{"formula": "tetragonal Mg4Ni3Pd3Ta2", "sg": "P4/mmm", "xc": "r2SCAN meta-GGA", "heat of formation [eV/atom]": -0.3}
{"formula": "monoclinic HfS4Sn3Te4", "sg": "C2", "xc": "MACE-MPA-0 (machine-learned potential)", "heat of formation [eV/atom]": -0.5}
{"formula": "rhombohedral Au3Mg4Pb", "sg": "R-3m", "xc": "BLYP", "heat of formation [eV/atom]": -0.5}
{"formula": "hexagonal BiPd2Te", "sg": "P-6m2", "xc": "MS-PBEl", "remark": "doubtful: it includes the strain energy of another functional's geometry", "heat of formation [eV/atom]": -0.4}
{"formula": "orthorhombic CoIr2MoSi3Ti2", "sg": "Amm2", "xc": "r²SCAN-L", "remark": "doubtful: it includes the strain energy of another functional's geometry", "heat of formation [eV/atom]": -0.7}
{"formula": "tetragonal Ga3InP2Sb2", "sg": "I-4m2", "xc": "WC", "remark": "doubtful: it includes the strain energy of another functional's geometry", "heat of formation [eV/atom]": -0.1}
{"formula": "tetragonal Bi2NiO6", "sg": "P4_2/mnm", "case": "ferromagnetically ordered", "xc": "GGA-PBEsol", "remark": "doubtful", "heat of formation [eV/atom]": -0.9}
{"formula": "tetragonal AgCo2Ti2", "sg": "P4/mbm", "xc": "r²SCAN+rVV10", "heat of formation [eV/atom]": -0.2}